DFT results

r²SCAN ΔSCF on r²SCAN+rVV10 geometries predicts that an N atom (in C4H12HfN2; bonded to 2 C and Hf, and to Hf of the surface) of the adsorbed product of the step O-H* + O-Hf(NMe2)3* → (O)2Hf(NMe2)2* + HNMe2 (earlier: Hf(NMe2)4 binds at O-H and loses NMe2 as HNMe2) on HfO2(001) (monoclinic, hydroxylated, bridging OH at 7.6 nm⁻²) (adsorbate coverage of 0.95 per nm²) (remark: its lab check passed, but had no case like this; the product may have lower forms) has an EB(N 1s) (adsorbate-free surface E_vac = 0, calibrated to one experimental line) of 403.01 eV.
rev-vdW-DF2 predicts that cyclo-C(CH3)CCCHCH(O)_ads at the Ir(100) surface has a total net Bader charge summed over the adsorbate atoms of -0.89 e, a ΔΦ (after minus before adsorption) at one adsorbate per 1.19 nm² of -0.72 eV and a top harmonic vibrational frequency of the adsorbed species of 3075 cm⁻¹.
r²SCAN on r²SCAN+rVV10 geometries gives a surface O atom (bonded to 2 La, and to Si of the adsorbate; 0.1 Å above the adsorbate-free surface's top heavy atom) beside reacted SiHCl3 (split into Cl2HSi (on O) and Cl (on La)) on hexagonal La2O3(0001) hydroxylated to 10.0 OH groups/nm² (adsorbate coverage of 0.83 per nm²) (remark: one of several forms of this termination; the surface is metastable, as it has a lower form; other products may be lower; a little less sure, as it converged slowly) an O Bader charge (core-hole state, incl. hole charge) of -0.89 e.
RPBE//r²SCAN+rVV10 gives the reaction O-SnCl3* + H2O → O-SnCl2(OH)* + HCl (co-reactant's ligand exchange; following O-H* + SnCl4 → O-SnCl3* + HCl; the grafted Sn is bonded to one O of the surface) on α-cristobalite SiO2(101) with 4.9 single silanols per nm² (1.63 nm² cell) (remark: r2SCAN+rVV10 missed its lab check on barriers) an activation energy Ea measured from the adsorbed state of 0.90 eV, a transition-state energy relative to the separated reactants of 0.25 eV, a reverse activation barrier Ea,r with respect to the adsorbed products of 0.19 eV and an effective activation barrier E_eff (maximum height of any state above any preceding state, desorption included) of 0.90 eV.
rev-vdW-DF2 gives SiH2I2 adsorbed at 5.7 CO nm⁻² precoverage on the Ni-terminated δ-Ni2Si(100) surface (axes b<a<c) (cell cross-section 1.05 nm^2) (remark: the layer rearranges into a higher form than its reference, and a lower one may exist; it may split as it lands) a d_min(Si–Ni), adsorbate Si to surface Ni of 2.28 Å, a d_min(H–Ni), adsorbate H to surface Ni of 1.55 Å, a d_min(I–Ni), adsorbate I to surface Ni of 2.52 Å, a longest iodine-silicon bond length in the adsorbate of 2.90 Å and a longest silicon-hydrogen bond length in the adsorbate of 1.80 Å.
r²SCAN ΔSCF on r²SCAN+rVV10 geometries gives a surface Al atom (bonded to 3 O, and to S of the adsorbate; 0.2 Å below the adsorbate-free surface's top heavy atom) beside intact adsorbed EtSH on bare a-Al2O3 surface (adsorbate coverage of 0.90 per nm²) (remark: its lab check passed, but had no case like this; one small patch, and a learned potential made the glass; its calibration, in a metal, may not carry over; at best metastable, as a reacted form is lower) an EB(Al 2p3/2) (adsorbate-free surface E_vac = 0, calibrated to one experimental line) of 79.31 eV.
HSE06 on r²SCAN geometries predicts that an O atom (bonded to 1 Ga and 2 Zn; 2.87 Å from the defect) at an O vacancy with one H 2.3 Å away (charge -1; as H on metal; the missing O was bonded to 1 Ga and 3 Zn; the metals nearest to the vacant site are Zn at 1.3 Å, Ga at 1.5 Å, Zn at 2.0 Å, Zn at 2.4 Å and Zn at 3.5 Å) in a-Ga-Zn-O (cation ratio Ga:Zn = 1:5) (remark: such values missed their lab check; a learned potential made the glass; metals trap two of the electrons, and in HSE06 such forms are almost never as stable as charge +1) has a ¹⁷O quadrupole coupling constant (C_Q) of 3.35 MHz.
r²SCAN+rVV10//rev-vdW-DF2 gives the reaction Ni(Me-amd)2(g) + 4 NH3(g) → Ni(s) + 8 HCN(g) + 11 H2(g) (Me-amd: N,N'-dimethylacetamidinate) (remark: this method missed its lab check, putting depositions too far uphill) an electronic energy of reaction of 16.99 eV, a Gibbs reaction energy at 200 °C, all gases at 1 bar each of 5.21 eV, a Gibbs reaction energy at 300 °C, all gases at 1 bar each of 3.33 eV and a Gibbs reaction energy at 400 °C, all gases at 1 bar each of 1.42 eV.
RPBE//rev-vdW-DF2 gives the reaction cyclo[CCCHCHCHCH]* → CCHCHCHCHC* on Si/Ti-terminated C54-TiSi2(131) (axes a < b < c) (remark: not checked against measurements) an energy of reaction with all species adsorbed separately of 0.65 eV.
HSE06 ΔSCF on r²SCAN+rVV10 geometries predicts that a surface Y atom (bonded to 5 O, and to O of the adsorbate; 1.2 Å below the adsorbate-free surface's top heavy atom) beside the adsorbed product of the step OH* + CF3COOH → O2CCF3* + H2O on Y2O3(111) (bixbyite, hydroxylated, bridging OH: 3.1 nm⁻²) (adsorbate coverage of 0.52 per nm²) (remark: its lab check passed, but had no case like this; the product may have lower forms; less sure for a transition metal in a compound) has an Y 3d5/2 relative binding energy (substrate line set to zero) of 0.70 eV.
PBEsol predicts that a 4-atom manganese cluster adsorbed on θ-TaN(0001) whose next N sites are all filled by NH (energetically preferred flat adsorption geometry) (remark: an idealized termination) has a min. d(Mn–Mn), intracluster of 2.28 Å, a nearest-neighbour distance to surface N of 1.86 Å, a Bader net charge on the supported cluster (positive = electron-deficient) of 2.40 e, a net Hirshfeld spin moment of the cluster of 3.5 Bohr magnetons and a cluster adhesion energy referenced to the unrelaxed gas-phase cluster in its supported shape (positive means bound) of 7.38 eV.
HSE06 ΔSCF on r²SCAN geometries predicts that a Be dopant on an Al site complexed with a N monovacancy in wurtzite AlN (charge 0, atom: Be with 3 N at 1.71 Å, part of the defect) (remark: such values missed their lab check, which had only other elements) has a Be 1s core-level binding energy shift relative to substitutional Be on the Al site in charge state -1 of 0.72 eV.
PBEsol predicts that the band of the bend of CH bonded to two C and Hf (the 5th highest in wavenumber of 6 such; 6 modes per cell) at the reacting site after the step Si-H* + Hf(MeCp)2Me(OMe) → Si-Hf(MeCp)2(OMe)* + CH4 on Si(100)-(2×1), with one H on each dimer atom (1.2 nm² cell) (remark: not checked against measurements; the product may have lower forms) has an IR intensity per cell from the dynamic dipole normal to the surface of 3.7 km/mol.
r2SCAN gives hydrogen interstitial (H_i) in a-In-Si-Zn-O with In:Si:Zn = 3:1:2 (charge +1 (hydroxyl), O–Zn bond length 1.98 Å, O–In 2.18 and 2.18 Å, H to next O 1.78 Å) (remark: a learned potential made the glass; this method's wavenumbers just missed their lab check) a harmonic O-H stretching frequency of 3288 cm⁻¹, a R_O-H of 0.986 Å and a Bader atomic charge of H of 0.60 e.
LAK on r²SCAN geometries gives an O atom (bonded to 3 Ga; 2.46 Å from the defect) at an O vacancy (charge 0; the missing O was bonded to 3 Ga; nearest metals Ga at 1.9 Å, Ga at 2.2 Å, Ga at 2.4 Å, Ga at 2.6 Å and Ga at 3.9 Å) in a-In-Ga-O (cation ratio In:Ga = 1:5) (remark: such values missed their lab check; a learned potential made the glass) a ¹⁷O quadrupole coupling constant (C_Q) of 4.53 MHz.
optB88-vdW//rev-vdW-DF2 predicts that NH2NH adsorbed on Rh(211) precovered with 1.7 hfac per nm² (1.78 nm² cell, hfac: hexafluoroacetylacetonate) (remark: the same calculation in rev-vdW-DF2 missed its lab check on clean surfaces; the layer rearranges into a higher form than its reference, and a lower one may exist; the layer has a lower arrangement that the search missed; the search may have missed a lower arrangement of the layer; the clean surface's cell may differ in width) has an adsorption energy relative to that on the clean surface (positive = destabilized) of -0.14 eV.